Calculated properties

compound, symmetry, theory, result
AgAl3S5, P1, hybrid DFT (HSE06), computed direct band gap 3.94 eV
Nd2GeS, P4/mmm, r²SCAN+rVV10, formation enthalpy -1.7 eV/atom
PbSnF8, C2/m, DFT (r2SCAN), mean atomic volume 15 Å^3/atom
SrPbSe2, R-3m, r²SCANh, computed direct band gap 2.32 eV; mass density 6.22 g/cc
AgHgSbSe2S, Cmc21, r²SCAN with spin-orbit coupling, "Rashba coupling strength α_R at the bottom of the conduction band in r2SCAN 0.68 eV Å; r²SCAN single-axis weight of the spin polarisation at the bottom of the conduction band 99 %; r2SCAN overall share of conduction-band-edge spins along a single axis 98 %; ΔE_valley (VBM, r2SCAN) 0.000 meV"
Li3Ba2Mg, P63/mmc, DFT-LDA, total magnetic moment per atom 0.0 μ_B/atom
Li4Pt3O8, P4_332, DFT (r2SCAN), computed direct band gap 1.72 eV
YAlTe3, R3m, DFT (r2SCAN), r2SCAN electronic dielectric constant 8.13